First-principles data

| Formula | Symmetry | Theory | Result |
|---|---|---|---|
| cubic Mo1 Nb6 Sn1 | Pm-3, No. 200 | hybrid DFT (HSE06) | shear modulus (Hill average) 79.77 GPa; Young's modulus (Hill average) 210.4 GPa; elastic constant C11 347.3 GPa; elastic constant C12 117.0 GPa; elastic constant C44 62.14 GPa; Poisson's ratio (Hill average) 0.319 |
| monoclinic Al3 As1 In1 P1 Sb2 | Cm, No. 8 | MACE-MPA-0 (machine-learned potential) | shear modulus (Hill average) 27.40 GPa; Young's modulus (Hill average) 71.21 GPa; highest zone-centre vibration of the computed cell 367.1 cm⁻¹; energy of mixing from In4PAsSb2 and Al4PAsSb2 in the I-42m structure 4.573 meV/atom; Poisson's ratio (Hill average) 0.300; Vickers hardness (empirical estimate) 4.137 GPa |
| orthorhombic Al1 Ga1 N1 P1 | Pmc2_1, No. 26 | DFT (PBEsol) | shear modulus (Hill average) 65.85 GPa; Young's modulus (Hill average) 167.4 GPa; Poisson's ratio (Hill average) 0.271; Vickers hardness (empirical estimate) 9.944 GPa; longitudinal speed of sound in a polycrystal 7.325 km/s; transverse speed of sound in a polycrystal 4.104 km/s |
| orthorhombic Co3 Ni1 Rh2 Ti2 | Fmmm, No. 69 | MACE-MPA-0 (machine-learned potential) | shear modulus (Hill average) 94.21 GPa; Young's modulus (Hill average) 242.7 GPa; highest zone-centre vibration of the computed cell 264.8 cm⁻¹; energy of mixing from TiRhCo2 and TiRhNi2 in the P4/mmm structure 2.117 meV/atom; Poisson's ratio (Hill average) 0.288; longitudinal speed of sound in a polycrystal 6.005 km/s |
| monoclinic S2 Tl1 Y1 | C2/m, No. 12 | DFT (PBEsol) | shear modulus (Hill average) 29.39 GPa; Young's modulus (Hill average) 74.07 GPa; highest zone-centre vibration of the computed cell 265.8 cm⁻¹; Poisson's ratio (Hill average) 0.260; longitudinal speed of sound in a polycrystal 3.912 km/s; transverse speed of sound in a polycrystal 2.227 km/s |
| ZnGeN2 | R3m | DFT (PBEsol) | shear modulus (Hill average) 79.45 GPa; Young's modulus (Hill average) 205.0 GPa; elastic constant C11 289.6 GPa; elastic constant C12 116.4 GPa; elastic constant C13 84.26 GPa; elastic constant C33 317.3 GPa |
| orthorhombic Br1 Ga1 S1 | Pmn2_1, No. 31 | rVV10 | shear modulus (Hill average) 14.27 GPa; Young's modulus (Hill average) 35.56 GPa; Poisson's ratio (Hill average) 0.246 |
| MgCd3Se2Te2 | Cmm2 | PET-OMat-S (machine-learned potential) | shear modulus (Hill average) 14.08 GPa; Young's modulus (Hill average) 37.70 GPa; Poisson's ratio (Hill average) 0.339; longitudinal speed of sound in a polycrystal 3.409 km/s; transverse speed of sound in a polycrystal 1.684 km/s; elastic Debye temperature 176.6 K |
| rhombohedral C2 Ta3 | R-3c, No. 167 | PET-OMAD-S (machine-learned potential) | shear modulus (Hill average) 157.3 GPa; Young's modulus (Hill average) 395.5 GPa; elastic constant C11 469.6 GPa; elastic constant C12 155.2 GPa; elastic constant C13 183.2 GPa; elastic constant C33 461.7 GPa |
| rhombohedral Cd1 Hg1 Se4 Zn2 | R3m, No. 160 | PET-MAD-S 1.6+D3(BJ) (machine-learned potential) | shear modulus (Hill average) 19.58 GPa; Young's modulus (Hill average) 52.50 GPa; elastic constant C11 82.63 GPa; elastic constant C12 39.67 GPa; elastic constant C13 37.22 GPa; elastic constant C33 103.9 GPa |
| trigonal Bi2 Cs1 Rb1 Zn2 | P-3m1, No. 164 | PET-OMat-S (machine-learned potential) | shear modulus (Hill average) 12.04 GPa; Young's modulus (Hill average) 29.57 GPa; elastic constant C11 50.89 GPa; elastic constant C12 16.34 GPa; elastic constant C13 4.24 GPa; elastic constant C33 25.54 GPa |
| tetragonal Ge1 La1 Zn3 | I4mm, No. 107 | PET-OMat-S (machine-learned potential) | shear modulus (Hill average) 47.16 GPa; Young's modulus (Hill average) 115.9 GPa; Poisson's ratio (Hill average) 0.229; longitudinal speed of sound in a polycrystal 4.428 km/s; transverse speed of sound in a polycrystal 2.624 km/s; elastic Debye temperature 320.0 K |